First-principles data

Within r2SCAN+rVV10, dinitrogen oxide (N2O) [Pnma] is found to have a magnetic moment of 0.00 μB/atom.
Sc4RhZn [F-43m] was studied in r2SCAN, where its magnetic moment equals 0.00 μB/atom.
Ca3FeRhO6 [R-3c] was studied in r2SCAN, where its magnetic moment equals 0.00 μB/atom.
NbW3 [Fm-3m] was studied in r2SCAN+rVV10, where its magnetic moment equals 0.00 μB/atom.
ZnAl4As4Se [R3m] was studied in r2SCAN+rVV10, where its magnetic moment equals 0.00 μB/atom.
Within r2SCAN, InSiS3 [R-3] is found to have a magnetic moment of 0.00 μB/atom.
BaZnSb2 [I4/mmm] was studied in r2SCAN, where its magnetic moment equals 0.00 μB/atom.
LaAuO2 [P6_3/mmc] was studied in HSE06, where its magnetic moment equals 0.00 μB/atom.